Simulation summary

Within r2SCAN+rVV10, a shorted metal/ferroelectric/metal capacitor with a tetragonal PbTiO$_3$ (001) film (space group P4mm) between a SrO-ended SrRuO$_3$(001) bottom contact and a Pt(001) top contact (17 cation planes thick, ending in TiO2, cubic perovskite SrRuO3 and fcc Pt strained to fit the film, abrupt single-domain model, polarized away from the top interface, planes counted from the interface that the polarization points away from) (remark: not checked against measurements) is found to have a LDOS at E$_F$ (cation plane 13) of 0.20 per eV per cation, a LDOS at E$_F$ (cation plane 14) of 0.0037 per eV per cation, a LDOS at E$_F$ (cation plane 15) of 0.43 per eV per cation, a LDOS at E$_F$ (cation plane 16) of 0.0050 per eV per cation and a LDOS at E$_F$ (cation plane 17) of 0.31 per eV per cation.
a shorted KNbO$_3$-based FeCAP (P4mm phase, (001) orientation) with Fe(001) electrodes (17 cation planes thick, ending in KO, bcc Fe strained to fit the film, abrupt single-domain model, planes counted from the interface that the polarization points away from) was studied in r2SCAN+rVV10 (remark: not checked against measurements), where its LDOS at E$_F$ (cation plane 13) equals 0.0015 per eV per cation, its LDOS at E$_F$ (cation plane 14) equals 0.14 per eV per cation, its LDOS at E$_F$ (cation plane 15) equals 0.0039 per eV per cation, its LDOS at E$_F$ (cation plane 16) equals 0.47 per eV per cation and its LDOS at E$_F$ (cation plane 17) equals 0.016 per eV per cation.
Within r2SCAN+rVV10, FE KNbO$_3$ (tetragonal, P4mm, (001) orientation) contacted on both sides by VN(001) electrodes shorted together (17 cation planes thick, ending in KO, rock-salt VN strained to fit the film, started as one domain, polarity named as it started, planes counted from the interface that the polarization points away from) (remark: not checked against measurements; the film split into two opposed domains, so its polarization and field are only means) is found to have a LDOS at E$_F$ (cation plane 13) of 0.0091 per eV per cation, a LDOS at E$_F$ (cation plane 14) of 0.63 per eV per cation, a LDOS at E$_F$ (cation plane 15) of 0.0049 per eV per cation, a LDOS at E$_F$ (cation plane 16) of 0.31 per eV per cation and a LDOS at E$_F$ (cation plane 17) of 0.026 per eV per cation.